Calculated properties

* In8AlGaSb10 in Cm: r²SCAN+D4 (remark: doubtful: it includes the strain energy of another functional's geometry) In4GaSb5–In4AlSb5 mixing energy (Imm2 endmembers as reference) 0.194 meV per atom